Computed values

Compound & Symmetry & Functional & Result \\
\hline
VNi₂B₄ & Immm & r2SCAN & plasma frequency 3.64 eV; rms Fermi velocity 2.79 ×10⁵ m/s; resistivity times mean free path 11.9 ×10⁻¹⁶ Ω m²; lowest plasma frequency 2.50 eV; highest plasma frequency 4.56 eV; resistivity times mean free path along best axis 7.29 ×10⁻¹⁶ Ω m² \\
AgIn & P21/m & r2SCAN & plasma frequency 7.44 eV; rms Fermi velocity 12.6 ×10⁵ m/s; resistivity times mean free path 11.6 ×10⁻¹⁶ Ω m²; lowest plasma frequency 6.58 eV; highest plasma frequency 7.99 eV; resistivity times mean free path along best axis 10.3 ×10⁻¹⁶ Ω m² \\
YbRhAl & Pnma & r2SCAN & plasma frequency 3.25 eV; rms Fermi velocity 2.99 ×10⁵ m/s; resistivity times mean free path 15.0 ×10⁻¹⁶ Ω m²; lowest plasma frequency 2.70 eV; highest plasma frequency 3.77 eV; resistivity times mean free path along best axis 11.2 ×10⁻¹⁶ Ω m² \\
Ba2Pt8Ge & Amm2 & r2SCAN & plasma frequency 2.99 eV; rms Fermi velocity 3.78 ×10⁵ m/s; resistivity times mean free path 22.7 ×10⁻¹⁶ Ω m²; lowest plasma frequency 2.67 eV; highest plasma frequency 3.47 eV; resistivity times mean free path along best axis 18.3 ×10⁻¹⁶ Ω m² \\
CaNi4As2 & R-3m & r2SCAN & plasma frequency 3.89 eV; rms Fermi velocity 3.66 ×10⁵ m/s; resistivity times mean free path 13.1 ×10⁻¹⁶ Ω m²; lowest plasma frequency 1.25 eV; highest plasma frequency 4.68 eV; resistivity times mean free path along best axis 9.31 ×10⁻¹⁶ Ω m² \\
FeRh₆Pt & P-6m2 & r2SCAN & plasma frequency 4.19 eV; rms Fermi velocity 2.92 ×10⁵ m/s; resistivity times mean free path 9.03 ×10⁻¹⁶ Ω m²; lowest plasma frequency 3.85 eV; highest plasma frequency 4.81 eV; resistivity times mean free path along best axis 6.23 ×10⁻¹⁶ Ω m² \\
Au₃HfTe₄ & P-43m & r²SCAN+rVV10 & plasma frequency 2.83 eV; rms Fermi velocity 4.52 ×10⁵ m/s; resistivity times mean free path 28.8 ×10⁻¹⁶ Ω m² \\
Y₂RuGa₈ & P4/mmm & r2SCAN & plasma frequency 4.61 eV; rms Fermi velocity 7.21 ×10⁵ m/s; resistivity times mean free path 17.5 ×10⁻¹⁶ Ω m²; lowest plasma frequency 3.71 eV; highest plasma frequency 4.99 eV; resistivity times mean free path along best axis 15.0 ×10⁻¹⁶ Ω m² \\
Y3Rh9Ga3Si2 & P-62m & r2SCAN & plasma frequency 2.37 eV; rms Fermi velocity 3.04 ×10⁵ m/s; resistivity times mean free path 29.7 ×10⁻¹⁶ Ω m²; lowest plasma frequency 2.04 eV; highest plasma frequency 2.93 eV; resistivity times mean free path along best axis 17.6 ×10⁻¹⁶ Ω m² \\
HfTaCu2Si4 & P4mm & r2SCAN & plasma frequency 3.26 eV; rms Fermi velocity 6.09 ×10⁵ m/s; resistivity times mean free path 29.5 ×10⁻¹⁶ Ω m²; lowest plasma frequency 1.59 eV; highest plasma frequency 3.83 eV; resistivity times mean free path along best axis 21.7 ×10⁻¹⁶ Ω m² \\
LiYGa₄ & P-6m2 & r2SCAN & plasma frequency 1.78 eV; rms Fermi velocity 5.70 ×10⁵ m/s; resistivity times mean free path 94.4 ×10⁻¹⁶ Ω m²; lowest plasma frequency 1.64 eV; highest plasma frequency 1.84 eV; resistivity times mean free path along best axis 86.5 ×10⁻¹⁶ Ω m² \\
Heusler YPd₂Sn & - & r2SCAN & plasma frequency 4.65 eV; rms Fermi velocity 5.94 ×10⁵ m/s; resistivity times mean free path 14.2 ×10⁻¹⁶ Ω m² \\